Computed values

wurtzite GaN (P63mc), Ca on Ga's site next to Ca on Ga's site, charge -1, spin 1/2, about Cs symmetry, nucleus: Ga with 4 N at 1.94 to 1.96 Å, 3.36 Å from the atom with the most spin / DD-PBE0 on HSE06 geometries / nuclear quadrupole coupling constant (NQCC) of gallium-69: 4.04 MHz / ∫(ρ↑ − ρ↓) dV over the atom's Voronoi cell: -0.002 electrons
monoclinic gallium oxide, osmium-on-gallium substitution, charge +2, spin 3/2, on the Ga site with 6 O at a mean 2.00 Å, about Cs symmetry, nucleus: Ga with 4 O at 1.81 to 1.93 Å, 3.47 Å from the atom with the most spin, mean of 2 alike / r2SCAN on HSE06 geometries / nuclear quadrupole coupling constant (NQCC) of gallium-69: 28.4 MHz / ∫(ρ↑ − ρ↓) dV over the atom's Voronoi cell: 0.004 electrons